Compound	Symmetry	System	Method	Remark	Result
uncoated MgO(100) substrate	-	ordered monolayer of the carboxylic acid C5H10O2 (R-COOH → RCOO* + H*, R = butyl, H* on a surface anion)	optB88-vdW on rev-vdW-DF2 geometries	not checked against measurements; a small difference, which magnifies errors	ΔE per added molecule (3.25 → 3.79 molecules/nm², ΔE < 0 favorable) -1.7 eV; ΔE per added molecule (3.79 → 4.55 molecules/nm², ΔE < 0 favorable) -2.5 eV
SiO2(101) (α-cristobalite, OSiMe3: 2.4 nm⁻², OH: 2.4 nm⁻²)	-	C atom (in a molecule with no bond to the surface; bonded to 3 H and N; one of 4 alike) of intact adsorbed Zr(NEtMe)4, at a coverage of 0.61/nm²	r²SCAN on r²SCAN+rVV10 geometries	one of several forms of this termination	ground-state Bader charge of C 0.44 e; Bader charge of C with the core hole (hole charge included) -0.74 e; number of electrons gained by the adsorbate on core-hole formation from Bader analysis, which overestimates the charge transfer 0.05; range of initial-state C 1s core-level shifts among like atoms (max − min) 0.45 eV
M-phase (P21/c) HfO2 (-111) film with 6 layers of metal ions and vacuum on both sides	-	adsorbate 2 H2O on each face, 2 Al on Hf site(s) and 1 O vacancy per 44 Å² surface cell, dopants in the second cation layer from a face	r²SCAN+rVV10	not checked against measurements	mean Al ECoN 5.4; average Al bond length 1.893 angstrom; average Bader charge on the aluminum atoms 2.52 e; distance between the two closest Al atoms 3.21 angstrom; separation of the closest Al–V_O pair 2.36 angstrom; average change in host bond vectors far from the dopant sites 0.06 angstrom
cubic Al2Pt	#225	bound B–vacancy pair, with the vacancy on the Al site,, B coordination: 3 Pt + 3 Al	DFT-r2SCAN	-	B LVM energy (lowest of 3 modes, fixed host) 33 meV; B vibrational energy ħω (middle of three modes, frozen host lattice) 46 meV; ħω_max of the three B modes (fixed host) 46 meV
atomic H adsorbed on Si-terminated CoSi2(111) precovered with 2.7 Me-amd per nm²	-	1.49 nm² cell, Me-amd: N,N'-dimethylacetamidinate	rev-vdW-DF2	the layer rearranges into a lower form than its reference	minimum adsorbate–surface H–Co distance 1.58 angstrom; minimum adsorbate–surface H–Si distance 1.77 angstrom
interstitial O in amorphous In-Ga-Zn oxide (In:Ga:Zn = 5:1:3)	-	at a site where it rests at charge 0 as a peroxide ion, with O bonded to Zn at 2.03 Å, In at 2.18 Å, In at 2.65 Å, and O bonded to In at 2.10 Å, In at 2.16 Å	HSE06 (relaxed in HSE06)	a learned potential made the glass; not checked against measurements, and a related check on crystals missed; one site in one model	acceptor level (0/1-) below E_c 0.55 eV
polar orthorhombic (Pca21) Hf0.5Zr0.5O2 with Al on 6.25% of the cation sites and F on 3.12% of the anion sites	-	stress-free, single Hf15Zr15Al2O62F2 special quasirandom structure, collective polarization reversal through the Pbcm intermediate with oxygen crossing the cation planes	DFT (LDA)	the same calculation in r2SCAN+rVV10 missed its lab check; real films switch at far lower fields	homogeneous-switching coercive field from the path's steepest slope, forward 14.1 MV/cm; intrinsic coercive field from the maximum slope of the switching path, backward 14.0 MV/cm
polar Pca2₁ phase of HfO2 with 6.25 cat.% Ba and compensating vacancies on 3.12% of O sites	-	(111)-oriented film at +2% biaxial strain, single Hf30Ba2O62 special quasirandom structure	DFT-r2SCAN	not checked against measurements	a lattice parameter 5.296 angstrom; cell parameter b 5.080 angstrom; unit-cell edge c 5.157 angstrom
monoclinic ZrO2	#14	defect pair of a scandium substitutional on zirconium and a gallium substitutional on zirconium, charge -1, spin 1/2, about C1 symmetry, nucleus: Zr with 7 O at 2.05 to 2.29 Å, 4.75 Å from the atom with the most spin	DFT-HSE06	this charge is never the stable one; the isotropic part lacks core polarization	⁹¹Zr dipolar hyperfine term T (A∥ = a_iso + 2T) -0.59 MHz
non-crystalline La2Si2O7	-	reaction La-O + NH3 → La-NH2 + H-O of one molecule with one La-O bond, single typical site, bond length 2.68 Å, first shell of target La: 7 O, of leaving O: 1 Si and 3 La, angles to the bond at O: 88°, 102°, 105°	r²SCAN on r²SCAN+rVV10 geometries	not checked against measurements; a learned potential made the glass; other bonds change too; the search is unsure in glasses with a metal; includes a lasting rearrangement of the glass	E(pre-reaction complex) − E(empty glass) − E(free molecule) 1.22 eV
the aqueous cleavage of the Zr-O bond of Zr(OH)F2-OZr(OH)3 (a cluster model of ZrO2) by H2O2 (keeping its O-O bond)	-	3 further explicit waters, etchant at 1 mol/L, a path on which the metal first binds the new group	PBE0-D3(BJ)/SMD//B3LYP-D4	this method missed its lab check; includes the metal's uptake of water; the metal may hold too few waters; forms with a further bridge, which can be much lower, were left out	G(TS4) − G(separated reactants) for Zr-O cleavage at 25 °C -37.6 kJ/mol; Gibbs free energy change from the separated reactants to the product complex at 25 °C -70.6 kJ/mol
SiO2 on 4H-SiC(11-20)	-	C atom (bonded to 1 C at 1.58 Å and 3 Si at 1.89 to 1.96 Å; 1.7 Å from the defect's centre; 3.7 Å into the 4H-SiC from the interface) at a Si vacancy (charge -1; spin moment 1 μB; 2.2 Å into the 4H-SiC from the interface) in a stack	PBEsol ΔSCF on HSE06 geometries	atoms' shifts narrowly missed their lab check; one small model of the interface; includes a wider rearrangement of the stack; atoms move off their sites	initial-state contribution to the C 1s core-level shift relative to the same atom without the defect 0.60 eV; C 1s chemical shift due to final-state effects, relative to the same atom in the defect-free system -0.31 eV
dissociation of adsorbed AlCl2F into AlClF* and Cl* on Al-terminated NiAl(100)	-	-	harmonic transition-state theory on RPBE//rev-vdW-DF2	-	log10 k_f(200 °C) in s⁻¹ 10.8; log10 k_f(300 °C) in s⁻¹ 11.2; log10 k_f(400 °C) in s⁻¹ 11.5; log10(k_rev/s⁻¹) at 300 °C, per site at unit coverages 10.0; log10 of the reactive sticking coefficient at 300 °C 0.0
stibnite Sb2S3	Pnma	Au on Sb's site, on the 4c site with 6 S neighbours at a mean 2.84 Å	DD-RSH-CAM	spin-orbit coupling matters here, and is left out; less sure for a partly filled d or f shell	transition level (2+/0) above E_v 0.34 eV; transition level (2+/0) below E_c 1.47 eV
fcc Ir Σ9 (114)[1-10] symmetrical tilt grain boundary containing Co	-	occupying Ir lattice sites, 3.19 solutes per nm²	DFT-r2SCAN	a lower structure may exist	minimum Co-Ir distance 2.50 angstrom; minimum Co-Co distance 2.72 angstrom; Q_Bader of solute Co 0.51 e; change in grain boundary normal expansion with respect to the clean boundary -0.08 angstrom; Co dopant magnetic moment 1.81 μ_B
hexagonal TaSi2	#180	interstitial carbon atom, in 1 bar CH4 + 1 bar H2, provided no compound precipitates	DFT-r2SCAN	not checked against measurements	log10 of the carbon solubility (atoms per host atom) at 100 °C -54.8; log10 of the carbon solubility (atoms per host atom) at 400 °C -28.2; log10 of the carbon solubility (atoms per host atom) at 800 °C -15.6